First-principles data

Q: What does PET-OMat-S (machine-learned potential) give for Sr₃AlIn₂ (P4/mmm) (remark: without LO-TO splitting)?
A: The highest Γ-point phonon frequency is 169 cm^-1.

Q: What does HSE12s give for GeSiC (P3m1) (under 3 GPa)?
A: The cell volume per atom is 13.7 Å3/atom.

Task: estimate the r²SCAN result for Cs₂ZrCl₄Br₂ (C2/m).
Answer: E_f -2.23 eV/atom

Q: What does PBEsol give for Ga₂AlN₂P (P3m1)?
A: The electronic density of states near the Fermi level (within about 0.2 eV) is 0.098 states/eV per atom.

Task: estimate the r2SCAN+rVV10 result for Cu2Sb-type MnAlGe ([001] axis strained by +2%, remaining dimensions unchanged).
Answer: magnetic moment 0.80 μ_B/atom
As measured, unstrained MnAlGe (Cu2Sb type, P4/nmm) has a saturation moment per atom of 0.567 μB (spontaneous moment).

Q: What does HSE06 give for Y₂Co₃Ge (R3̄m)?
A: The cell volume per atom is 15.4 Å3/atom.

Q: What does LDA give for Sn₂AsTe (R3̄m) (remark: without LO-TO splitting)?
A: The highest Γ-point phonon frequency is 140 cm^-1.

Q: What does PBEsol give for ordered MgS₀.₂₅Se₀.₇₅ (R3m)?
A: The cell volume per atom is 25.2 Å3/atom.

Task: estimate the PBEsol result for HfTaNb (P3m1).
Answer: cell volume per atom 18.8 Å3/atom

Q: What does PET-OMat-S (machine-learned potential) give for Pd₅Tl (Cmmm)?
A: The compression modulus is 140 GPa.

Q: What does PBEsol give for K2NaInBr4 (P2/m)?
A: The lowest ω_opt(Γ) (< 0 if imaginary) is 33.93 cm^-1, the average electronic part of the relative permittivity is 3.349 and the n_avg (long-wavelength limit, mean over directions) is 1.830.

Q: What does r²SCAN give for LaOsSi3 (I4mm) (-3% biaxial strain in the (001) plane)?
A: The cell volume per atom is 17.6 Å3/atom.